| crystal | space group | theory | result |
|---|---|---|---|
| Sc3TlB | Pm-3m | r²SCAN | Sc RMS displacement per axis at 298 K 0.097 Å; Tl RMS displacement per axis at 298 K 0.099 Å; B RMS displacement per axis at 298 K 0.075 Å |
| F6PdSi | R-3 | r²SCAN | Pd RMS displacement per axis at 298 K 0.082 Å; Si RMS displacement per axis at 298 K 0.076 Å; F RMS displacement per axis at 298 K 0.105 Å |